Simulation summary

amorphous Al2O3 with 7.2 OH per nm², reaction O-H* + MoO2Cl2 → O-MoO2Cl* + HCl at a full inhibitor layer of octylphosphonic acid (bound by OctPO3H2 → OctPO3H2*; 4.5 per nm²), less one molecule per cell,, 1.11 nm² cell, gas at 10 Pa / transition-state theory on optB88-vdW//r²SCAN+rVV10 (remark: not checked against measurements; from a constrained structure, not a true saddle; one patch of a glass that a learned potential made; the reference layer relaxed to a lower form; the slab has a lower form; the top may be a constrained point on the way into the layer; with estimated vibrations) / base-10 logarithm of the per-site net rate in s⁻¹ at 250 °C, assuming no competing reactions -2.5 / base-10 logarithm of the per-site net rate in s⁻¹ at 400 °C, assuming no competing reactions -2.0 / base-10 logarithm of the per-site net rate in s⁻¹ at 550 °C, assuming no competing reactions -1.7
bare Ru(0001), reaction HfCp(NMe2)3 → C11H22HfN3* + H* (by C-H scission; HfCp(NMe2)3 = (cyclopentadienyl)tris(dimethylamido)hafnium) at a full inhibitor layer of butyl(dimethylamino)dimethylsilane (bound by SiMe2(nBu)(NMe2) → SiC8H20N* + ½ H2; 1.9 per nm²), less one molecule per cell,, 1.57 nm² cell, gas at 10 Pa / transition-state theory on rev-vdW-DF2//r²SCAN+rVV10 (remark: not checked against measurements; an unconfirmed saddle; the inhibitors move aside, over an unknown barrier; with estimated vibrations) / Arrhenius activation energy E_a with the adsorbed state as initial state, T = 250 °C 0.57 eV / log k (base 10, k in s⁻¹) for the surface reaction from the adsorbed state at 250 °C 7.6 / base-10 logarithm of the reverse rate coefficient in s⁻¹ at 250 °C 5.5 / decadic logarithm of the reaction probability per incident molecule at 250 °C -0.2
bare (110) face of tungsten, reaction Hf(NO3)4 → HfN4O12* (with its ring open) at a full inhibitor layer of acetic acid (bound by AcOH → C2H3O2* + ½ H2; 7.4 per nm²), in-plane cell area 1.48 nm² / optB88-vdW//r²SCAN+rVV10 (remark: not checked against measurements; its electronic state is in doubt; other bonds change too; the inhibitors move aside, over an unknown barrier; the top may be a constrained point on the way into the layer) / transition-state energy referenced to the reactants at infinite separation 0.67 eV
bare Mo(110), reaction Hf(MeCp)2Me2 → Hf(MeCp)Me2* + MeCp* (Hf(MeCp)2Me2 = dimethylbis(methylcyclopentadienyl)hafnium), 1.12 nm² cell / RPBE//r²SCAN+rVV10 (remark: r2SCAN+rVV10 missed its lab check on barriers; a higher saddle may lie on the way; crowded by its periodic images; the saddle covers only part of the step; the saddle may be that of another motion) / transition-state energy referenced to the reactants at infinite separation 1.07 eV / max ΔE‡ from a minimum on the path 0.21 eV
bare TiN(100), reaction Ru(EtCp)(NC4H4) → C11H12NRu* + H* (by C-H scission, on the surface's metal atoms; Ru(EtCp)(NC4H4) = (ethylcyclopentadienyl)(pyrrolyl)ruthenium) at a full inhibitor layer of bis(dimethylamino)dimethylsilane (bound by SiMe2(NMe2)2 → SiC4H12N* + C2H6N*; 1.1 per nm²), less one molecule per cell,, 1.78 nm² cell, gas at 10 Pa / transition-state theory on rev-vdW-DF2//r²SCAN+rVV10 (remark: not checked against measurements; its electronic state is in doubt; with estimated vibrations) / base-10 logarithm of the reverse rate coefficient in s⁻¹ at 250 °C -2.2
amorphous HfO2 with 6.7×10¹⁴ OH/cm², (cyclopentadienyl)indium adsorbed, in-plane cell area 1.19 nm² / r²SCAN+rVV10 (remark: one patch of a glass that a learned potential made) / minimum In(molecule)–Hf(surface) distance 3.91 Å / Δd_max(In–C)/d_0 upon adsorption 5 % / net QTAIM (Bader) charge of the adsorbed species 0.03 e
wurtzite CoO(0001) with 5.7 bridging OH per nm² (a model of cobalt's native oxide), carrying the product of Ru(dmbd)(CO)3 → Ru(dmbd)(CO)2* + CO, reaction Ru(dmbd)(CO)2* + H2 → Ru(dmbd)(CO)2(H2) (which leaves the surface), 1.40 nm² cell / rev-vdW-DF2//r²SCAN+rVV10 (remark: not checked against measurements; its electronic state is in doubt; other bonds change too; this method nearly closes the oxide's gap) / net reaction energy with reactants and products at infinite separation 1.29 eV / energy required to desorb the gaseous product 0.97 eV
β-Si3N4(0001) with 6.0 OH and 6.0 NH per nm², carrying the product of Ru(chd)(CO)3 → Ru(chd)(CO)2* + CO, reaction Ru(chd)(CO)2* + H2 → RuH(CO)2(chd·H)* (and then RuC8H10O2 leaves to the gas), in-plane cell area 1.50 nm² / rev-vdW-DF2//r²SCAN+rVV10 (remark: not checked against measurements; a higher saddle may lie on the way; a lower path may exist; an unconfirmed saddle; the reference surface relaxed to a lower form; the saddle may be that of another motion; the slab has a lower form) / transition-state energy referenced to the reactants at infinite separation 0.78 eV
bare (111) face of copper, reaction C3H4F3S* → C3H4F3* + S* at a full inhibitor layer of CF3C2H4SH (bound by CF3C2H4SH → C3H4SF3* + ½ H2; 6.1 per nm²), in-plane cell area 1.48 nm² / optB88-vdW//r²SCAN+rVV10 (remark: r2SCAN+rVV10 missed its lab check on layers' densities and losses; a structure isn't fully relaxed) / energy barrier to reaction 1.40 eV
clean c-TaN(100), distorted, MoCl5 adsorbed on a full inhibitor layer of (dimethylamino)trimethylsilane (bound by SiMe3(NMe2) → SiC5H14N* + ½ H2; 1.9 per nm²), less one molecule per cell,, in-plane cell area 1.54 nm² / r²SCAN+rVV10 (remark: not checked against measurements; its electronic state is in doubt; the ideal slab's distortion is peculiar to this cell) / adsorption energy of the intact molecule, negative when bound -7.79 eV
amorphous SiO2 with 4.1×10¹⁴ OH/cm², reaction Ru(tmm)(CO)3 → Ru(tmm)(CO)2* + CO (Ru(tmm)(CO)3 = tricarbonyl(trimethylenemethane)ruthenium) at a full inhibitor layer of 1,3-diisopropylimidazol-2-ylidene (bound by IiPr + H* → C9H17N2*; 0.7 per nm²), in-plane cell area 1.45 nm² / HSE06-D3(BJ)//r²SCAN+rVV10 (remark: not checked against measurements; one patch of a glass that a learned potential made; the slab has a lower form) / reaction energy to the adsorbed products, relative to the separated reactants 0.14 eV / net reaction energy with reactants and products at infinite separation 0.45 eV
4H-SiC(0001), with one H on each top Si atom, bis(ethylbenzene)molybdenum adsorbed, 0.98 nm² cell / transition-state theory on HSE06-D3(BJ)//r²SCAN+rVV10 (remark: not checked against measurements; a structure isn't fully relaxed; crowded by its periodic images; on the hexagonally stacked one of this polytype's two terraces) / activation energy of non-dissociative desorption at 250 °C (Arrhenius) 0.84 eV / decadic logarithm of the molecular desorption rate constant in s⁻¹ at 150 °C 7.7 / decadic logarithm of the molecular desorption rate constant in s⁻¹ at 250 °C 9.6 / decadic logarithm of the molecular desorption rate constant in s⁻¹ at 350 °C 10.9 / decadic logarithm of the molecular desorption rate constant in s⁻¹ at 450 °C 11.8
2×1-reconstructed Si(100) with both atoms of each dimer terminated by one Cl apiece, reaction Ru(PhEt)(Et-chd) → Ru(PhEt)* + Et-chd (Ru(PhEt)(Et-chd) = (1-ethyl-1,4-cyclohexadiene)(ethylbenzene)ruthenium), in-plane cell area 1.18 nm² / HSE06-D3(BJ)//r²SCAN+rVV10 (remark: r2SCAN+rVV10 missed its lab check on barriers; a lower path may exist; a spin crossing wasn't calculated; crowded by its periodic images; its electronic state is in doubt) / transition-state energy referenced to the reactants at infinite separation 0.92 eV
bare NiAl(110), reaction MoO2Cl2 → MoO2Cl* + Cl* at a full inhibitor layer of butanethiol (bound by BuSH → C4H9S* + ½ H2; 6.5 per nm²), 0.92 nm² cell / r²SCAN+rVV10 (remark: not checked against measurements; a product has no bond to the surface, and might desorb; includes a rearrangement of the surface; the inhibitors move aside, over an unknown barrier) / reaction energy to the adsorbed products, relative to the separated reactants -0.65 eV
hydroxylated monoclinic ZrO2(-111), with 4.5 bridging OH per nm², reaction O-H* + Ru(C6H6)(chd) → O-Ru(C6H6)(chd·H)* (Ru(C6H6)(chd) = (benzene)(1,3-cyclohexadiene)ruthenium), 1.33 nm² cell, gas at 10 Pa / transition-state theory on optB88-vdW//r²SCAN+rVV10 (remark: r2SCAN+rVV10 missed its lab check on sticking probabilities; a lower path may exist; the saddle may be that of another motion; with estimated vibrations) / Arrhenius activation energy E_a with the adsorbed state as initial state, T = 250 °C 1.06 eV / log k (base 10, k in s⁻¹) for the surface reaction from the adsorbed state at 250 °C 1.8 / base-10 logarithm of the reverse rate coefficient in s⁻¹ at 250 °C 10.5 / log10 of the site-normalized forward reaction rate in s⁻¹ at 250 °C, treating the reaction as irreversible -3.4